Calculated properties

formula & system & theory & remark & intensity-weighted band centre (harmonic) [cm-1] & anharmonic wavenumber estimated from a Morse potential [cm-1] & harmonic wavenumber ν̃ of the deuterated analogue (D instead of H) [cm-1] \\
\hline
α-cristobalite SiO₂(101) with a single-silanol density of 4.9 nm⁻² & band of the antisymmetric C-H stretch of CH3 bonded to N (the higher in wavenumber of 2 such; 6 modes per cell) at the reacting site after the step Hf-O-H* + Zr(NMe2)4 → Hf-O-Zr(NMe2)3* + HNMe2 (earlier: HfCl4 binds at O-H and loses Cl as HCl, then H2O replaces the grafted group's Cl with OH, releasing HCl (three times)), 1.6 nm² per periodic cell & r2SCAN+rVV10 & such values missed their lab check in r2SCAN+rVV10; the product may have lower forms & 3059 & 2925 & 2263 \\